First-principles data

transition state for inward diffusion of N at TiSi(210) with mixed Si/Ti termination, axes b < c < a, the most weakly bound atom of an adsorbed layer of 5.1 N atoms/nm² (5 per cell), with the others left on the surface, between its most stable site up to 2.15 Å deep and that 2.15 to 4.3 Å deep by rev-vdW-DF2 => height h of N above the top atoms of the bare surface -3.19 Å, minimum N–Si interatomic distance 1.72 Å, minimum N–Ti interatomic distance 1.87 Å, shortest distance from this nitrogen atom to another nitrogen atom of the layer 4.01 Å, QTAIM charge of N -1.79 e
cubic SrTiO3 (Pm-3m) with Cl/(Cl+O) = 2.08% (1.0×10²¹ cm⁻³), periodic array of neutral dopants, at the undoped r2SCAN lattice, site symmetry 4/mmm by DFT-r2SCAN (remark: not checked against measurements; forms that distort the whole host were lower) => mean nearest-neighbour distance of chlorine 2.282 Å, displacement Δr of Cl relative to the host lattice site 0.00 Å, mean undoped-host bond length at the substitution site 1.953 Å
amorphous In-Ga-Zn oxide (In:Ga:Zn = 1:3:2), O atom (bonded to 1 Ga and 3 Zn; 2.90 Å from the defect) at an O vacancy holding one H (charge +1; as H on metal; the missing O was bonded to 2 Ga and 2 Zn; nearest metals Zn at 1.7 Å, Ga at 1.9 Å, Ga at 2.3 Å, Zn at 2.4 Å and Ga at 3.4 Å) by DFT-r2SCAN (remark: not checked against measurements; a learned potential made the glass; without the cell's charged background, about 0.2 eV higher per unit of positive charge; with the core hole its sign may differ) => initial-state O 1s core-level binding energy shift relative to the O average in the defect-free film 0.18 eV, initial-state O 1s core-level binding energy shift relative to the same atom in the defect-free structure -0.12 eV
interstitial H near the interface of ZrO2/SiO2 on Si(001), 0.4 Å into the amorphous ZrO2 from interface 2, the first interface of SiO2 with ZrO2, bonded to 1 O at charge +1, bonded to 2 Zr at charge -1, Fermi level at the VBM of Si, against H2 molecules by DFT-HSE06 (remark: one site in one model; the H stays a proton, with its electrons on the stack's own atoms; not checked against measurements) => ΔE_f, charge state 0 1.20 eV
pristine m-ZrO2(001), ordered monolayer of the sulfonic acid C12H26O3S (R-SO3H → RSO3* + H*, R = dodecyl, H* on a surface anion), Γ = 3.73 molecules nm⁻², 1/cell by r2SCAN+rVV10 on rev-vdW-DF2 geometries (remark: this kind of calculation missed its lab check; such changes were mostly too negative; the surface may rebuild to a lower form) => vacuum level shift ΔE_vac on coating, excluding band bending -0.95 eV
rutile germanium dioxide, F–As complex (F_O–As_Ge), charge +1, spin 1/2, about Cs symmetry, nucleus: O with 3 Ge at 1.87 to 1.91 Å, 4.33 Å from the atom with the most spin, mean of 2 alike by PBEsol on HSE06 geometries (remark: this charge is never the stable one) => Fermi contact hyperfine coupling a_iso of ¹⁷O -17.6 MHz, uniaxial hyperfine constant b of the oxygen-17 nucleus (A∥ = a + 2b) -1.88 MHz, ¹⁷O nuclear quadrupole coupling e²Qq/h 7.87 MHz, Voronoi atomic spin population ρ 0.012 electrons
the aqueous cleavage of the Si-Br bond of Si(SiH3)3-Br (a cluster model of silicon after a halogen's etch) by HF, 4 further explicit waters, etchant at 1 mol/L, associative path by ωB97M-V/C-PCM//B3LYP-D4 (remark: this method missed its lab check; rough, as its top isn't a saddle) => activation free energy at 25 °C (largest rise from the reactants or any earlier minimum) 36.8 kJ/mol, log₁₀(k_TST/s⁻¹) per bond (25 °C, [etchant] = 1 M) 6.4
HF-induced splitting of Zr(OH)3-OZr(OH)3 (ZrO2 model cluster) at its Zr–O bond under aqueous conditions, 1 M etchant, 4 more waters treated explicitly, bond from the metal to the incoming group forms first by r2SCAN-D4/SMD//B3LYP-D4 (remark: this method missed its lab check; includes the metal's uptake of water; the metal may hold too few waters; forms with a further bridge, which can be much lower, were left out) => ΔG(separated reactants → Int3, 25 °C) with the bond unbroken and a new metal-bound group other than H₂O -85.3 kJ/mol, TS4 Gibbs energy ΔG referenced to the separate reactants at 25 °C (Zr–O bond rupture) -83.0 kJ/mol, ΔG(separated reactants → product complex) at 25 °C -108.9 kJ/mol
amorphous gallium zinc oxide with an atomic Ga:Zn ratio of 1:1, Zn atom (bonded to 3 O; 3.67 Å from the defect) at an O vacancy (charge 0; the missing O was bonded to 2 Ga and 1 Zn; nearest metals Ga at 1.5 Å, Ga at 1.6 Å, Zn at 2.3 Å, Zn at 3.3 Å and Ga at 3.6 Å) by DFT-r2SCAN (remark: not checked against measurements; a learned potential made the glass; with the core hole its sign may differ) => initial-state Zn 1s core-level binding energy shift relative to the Zn average in the defect-free film 0.67 eV, initial-state Zn 1s core-level binding energy shift relative to the same atom in the defect-free structure 0.09 eV
wurtzite GaN with 8.33% Sr and 8.33% Sn on the cation sublattice, cell and ions relaxed to zero stress, single Ga40Sr4Sn4N48 SQS cell by DFT-r2SCAN (remark: not checked against measurements) => longitudinal sound velocity v_33^D 7.24 km s⁻¹
the gas-phase protolysis MoO(CH3O)2Cl2 + CH3OH → MoO(CH3O)3Cl + HCl by transition-state theory with Eckart tunneling on ωB97M-V//ωB97X-D3(BJ) (remark: this method missed its lab check on rates) => log10 P_rxn (per collision, T = 100 °C, high-pressure limit) -5.1, log10 P_rxn (per collision, T = 200 °C, high-pressure limit) -5.1, log10 P_rxn (per collision, T = 300 °C, high-pressure limit) -5.1, log10 P_rxn (per collision, T = 400 °C, high-pressure limit) -5.1
carbon [No. 227], S–N complex (S_C–N_C), charge 0, spin 1/2, about Cs symmetry, nucleus: C with 4 C at 1.53 to 1.57 Å, 2.89 Å from the atom with the most spin, mean of 2 alike by r2SCAN on HSE06 geometries (remark: this charge is never the stable one; in a test radical the isotropic part was over 25% off the all-electron value) => carbon-13 contact hyperfine coupling 26.5 MHz, axial component b of the carbon-13 hyperfine tensor (A∥ = a + 2b) 0.27 MHz
reaction Ru(PhEt)(chd)* + O* → Ru(cyclo[C(CHCH3)CHCHCHCHCH])(chd)* + OH* on Ru(10-11), PhEt: ethylbenzene, chd: 1,3-cyclohexadiene by harmonic transition-state theory on r2SCAN+rVV10//rev-vdW-DF2 (remark: the same calculation in rev-vdW-DF2 missed its lab check on barriers; an adsorbate's ring lies on the surface, and has nearly left its metal) => common logarithm of the rate constant of the back reaction in s⁻¹ per site, at 300 °C and unit coverages -29.0
HfO2 in the tetragonal P42/nmc phase with 6.25% calcium and 12.5% tantalum substitution on the cation sublattice, cell and ions relaxed to zero stress, single Hf26Ta4Ca2O64 SQS cell by r2SCAN+rVV10 (remark: this method missed its lab check; the tetragonal cell is distorted, and is tetragonal only on average) => one third of the trace of the static dielectric tensor at fixed strain 36.9, minimum principal static dielectric constant (clamped, constant strain) 17.6, median principal value of the static relative permittivity tensor, constant strain 43.3, highest principal static relative permittivity at constant strain 50.0
hydroxylated monoclinic-phase HfO2(001) at 7.6 bridging OH per nm², reaction O-H* + O-AlMe2* → (O)2AlMe* + CH4 (later ligand exchange; following O-H* + AlMe3 → O-AlMe2* + CH4; the grafted Al is bonded to two O and one OH of the surface), simulation box cross-sectional area: 1.06 nm2 by HSE06-D3(BJ)//r2SCAN+rVV10 (remark: r2SCAN+rVV10 missed its lab check on barriers) => activation energy E_a 0.71 eV
amorphous TiO2, reaction Ti-O + CH3OH → Ti-OCH3 + H-O of one molecule with one Ti-O bond, at one 2.08 Å bond picked for a low transition state, with the attacked Ti bonded to 5 O, and the leaving O to 2 Ti at an angle of 143° to the bond by rev-vdW-DF2 on r2SCAN+rVV10 geometries (remark: barely checked against measurements; a learned potential made the glass; other bonds change too; probably about 0.2 eV too low, to judge by coupled cluster on molecules; the search is unsure in glasses with a metal; the attacked bond doesn't fully break) => E(TS) − E(free molecule) − E(empty glass) 0.31 eV, energy barrier relative to the most stable pre-reaction complex at the bond 0.19 eV
the reaction IrF6(g) + 1/2 Si3H8(g) → IrSi(s) + 1/2 SiF4(g) + 4 HF(g) by ωB97M(2) with measured sublimation enthalpies and rev-vdW-DF2's formation energy of the solid (remark: the same calculation in ωB97M-V missed its lab check) => Δ_rH(298 K) -11.41 eV
ruthenium aluminide [No. 221], interstitial I (I_i) diffusion, kick-out geometry at rest (I replaces Al, which is ejected), at the highest saddle point of 3D diffusion, nearest neighbours 4 Ru + 4 Al, Ru host atoms relaxed off their sites by DFT-r2SCAN => d_min(I-Ru) 2.36 Å, d_min(I-Al) 2.40 Å, off-centre distance of iodine from the closest ideal ruthenium site (vacated) 1.41 Å
amorphous SrTiO3, reaction Sr-O + H2 → Sr-H + H-O of one molecule with one Sr-O bond, at one 2.36 Å bond picked as typical, with the attacked Sr bonded to 8 O, and the leaving O to 1 Ti and 3 Sr at angles of 102°, 110° and 118° to the bond by r2SCAN+rVV10 (remark: this method missed its lab check on reaction energies; a learned potential made the glass; other bonds change too; the search is unsure in glasses with a metal; reducing the cations instead may be far more favourable; the attacked bond doesn't fully break) => reaction free energy (25 °C, 1 bar of each gas) 1.90 eV, reaction free energy (400 °C, 1 bar of each gas) 2.39 eV, reaction free energy (900 °C, 1 bar of each gas) 3.04 eV
Cl/Si(111), coverage 15.6 Cl nm⁻², adsorbed on the clean 2×2 adatom/rest-atom reconstruction, reaction Cl(g) → Cl(surface), periodic surface cell, 1.53 nm² in area by RPBE//r2SCAN+rVV10 (remark: r2SCAN+rVV10 missed its lab check on metals; a rebuilt layer, which a real surface needn't reach) => mean energy of reaction for building up this coverage from zero -2.88 eV
bilayer of GaSe-type Ga2SSe (Se-Ga-Ga-S from the bottom) on PtSe2 in AbC CaaC stacking, stacking listed bottom to top, anions in uppercase, layers strained to a common in-plane lattice constant by HSE06-D3(BJ) on r2SCAN+rVV10 geometries (remark: not checked against measurements) => dipole potential step (upper vacuum relative to lower vacuum) -162.1 mV
InP (F-43m) with Sn on 3.12% of the P sites (6.1×10²⁰ cm⁻³), periodic array of neutral dopants, at the undoped r2SCAN+rVV10 lattice, no spin-orbit coupling by LAK on r2SCAN geometries (remark: not checked against measurements; its carriers are neither clearly free nor bound; the valence band edge is ill-defined) => calculated majority-spin in-gap impurity band centroid above the valence band edge 0.11 eV, calculated lower edge of the majority-spin in-gap impurity band relative to the VBM -0.01 eV, calculated upper edge of the majority-spin impurity band in the gap, measured from the valence band maximum 0.27 eV, filling fraction of the dopant-induced majority-spin band in the gap 98 %, Sn site-projected character of the majority-spin impurity band (IB) within the bandgap 23 %, percentage of the dopant-induced majority-spin band in the gap residing on the atoms next to tin 18 %
reaction H2* + I* → HI* + H* on Si-terminated ZrSi2(021) (axes c < a < b) by harmonic transition-state theory on r2SCAN+rVV10//rev-vdW-DF2 (remark: the same calculation in rev-vdW-DF2 missed its lab check on barriers) => log10 of the forward rate coefficient in s⁻¹ per surface site at 200 °C, for unit coverages of the reactants -2.1, log10 of the forward rate coefficient in s⁻¹ per surface site at 300 °C, for unit coverages of the reactants 0.5, log10 of the forward rate coefficient in s⁻¹ per surface site at 400 °C, for unit coverages of the reactants 2.3, common logarithm of the rate constant of the back reaction in s⁻¹ per site, at 300 °C and unit coverages 9.0
CCH2CHCC(a) → CCHCHCC(a) + H(a) on the Ir(100) facet by optB88-vdW//rev-vdW-DF2 (remark: the same calculation in rev-vdW-DF2 missed its lab check) => activation energy (E_a) relative to the adsorbed reactant state 0.91 eV